We ran PET-MAD-S 1.6 (machine-learned potential) on PbZr3C2Ge2 (Cmm2) and found that its lowest optical phonon at the zone centre (negative if imaginary) is 36.16 cm⁻¹.
When AuCs (Pm-3m) is calculated with DFT-PBE, the hole mass (harmonic mean over directions) is 0.221 m_e.
When ZrPd3Si3Ge (Pm) is calculated with PET-MAD-S 1.6 (machine-learned potential), the volume is 15.8 Å³ per atom.
We ran rev-vdW-DF2 on Ta5VC6 (Pmmm) (remark: doubtful: it includes the strain energy of another functional's geometry) and found that its energy of formation is -0.65 eV per atom.
We ran PET-OMat-S (machine-learned potential) on Mg3MnTe4 (P-4m2) and found that its energy of formation is -0.69 eV per atom.
We ran DFT-PBEsol on NbWCN (Pmm2) (-1.5% biaxial strain in the (010) plane) (remark: without LO-TO splitting) and found that its top optical phonon is 691 cm⁻¹.
We ran DFT-PBEsol on C2SiTi (R3m) (on the lattice of ZrSiC2) (remark: without LO-TO splitting) and found that its top optical phonon is 626 cm⁻¹.
When Ge2As2Te5 (P-3m1) (-0.8% biaxial strain in the (0001) plane) is calculated with HSE06@PBE, the calculated smallest direct gap is 0.572 eV.
We ran optB88-vdW+U on Cl2CuFV (C2/m) (at 6 GPa) and found that its net moment is 0.00 μB per atom.
When CuKN2V (P-4m2) (+2% uniaxial strain along [110]) is calculated with WC, the net moment is 0.19 μB per atom.
We ran optB86b-vdW on a two-dimensional crystal of NbPdS6Ta (+2% biaxial strain in its plane) and found that its work function is 5.70 eV.
When Co5IrNb2 (Amm2) is calculated with DFT-PBEsol, the volume is 12.2 Å³ per atom.
When IrO6W (P4/mmm) (+0.5% biaxial strain in the (100) plane) is calculated with DFT-PBE, the lattice constant c is 3.809 Å, the density is 7.140 g/cm³, the mean distance to the nearest neighbour is 1.899 Å, the shortest distance from Ir to its first shell of neighbours is 1.897 Å, the longest distance from Ir to its first shell of neighbours is 1.904 Å and the strain normal to the (100) plane is -0.389 %.
In the lab, unstrained O2Sn (tetragonal, P42/mnm) shows a band gap of 3.54 eV (300 K). When tetragonal rutile O2Sn (-1.6% biaxial strain in the (001) plane) is calculated with DFT (r2SCAN), the calculated smallest direct gap is 1.937 eV.
When Au3F6Li2 (C2/m) is calculated with optB88-vdW (remark: doubtful: it relaxed to a cell whose proportions differ from the given one's by over 8%), the density of states within about 0.4 eV of the Fermi level is 0.429 states/eV per atom.
When ordered Ge0.5SiSn0.5C (Imm2) is calculated with DFT-PBE (remark: doubtful: it includes the strain energy of another functional's geometry), the energy of formation is 0.41 eV per atom.
We ran DFT-PBEsol on HfNb (Pm-3m) and found that its energy of formation is 0.13 eV per atom.
We ran hybrid DFT (HSE06) on ordered Ge0.125Si0.875 (Pmm2) (+3% shear strain between [100] and [010]) and found that its calculated band gap is 0.93 eV.
Experiment gives AsIn (zinc blende, F-43m) a band gap of 0.36 eV. We ran DFT-PBE on AsIn (Immm) and found that its calculated band gap is 0.00 eV.
We ran DFT-PBE on LaBiAl2O6 (R3) and found that its mean electron mass is 0.39 electron masses.
We ran SevenNet-l3i5 (machine-learned potential) on ordered Sc0.5Ga0.5N (P3m1) and found that its shear modulus (Hill average) is 50.17 GPa, its Young's modulus (Hill average) is 135.4 GPa, its elastic constant C11 is 243.0 GPa, its elastic constant C12 is 119.1 GPa, its elastic constant C13 is 114.1 GPa and its elastic constant C33 is 185.2 GPa.
We ran PW91 on CdIr3N (Pm-3m) and found that its density of states within about 0.2 eV of the Fermi level is 0.848 states/eV per atom.
When IrRu (R-3m) is calculated with DFT-PBE, the density of states within about 0.2 eV of the Fermi level is 0.895 states/eV per atom and the mean Fermi velocity is 7.166 10⁵ m/s.
We ran revPBE on FeIP (Pmn2_1) and found that its elastic Debye temperature is 375.4 K.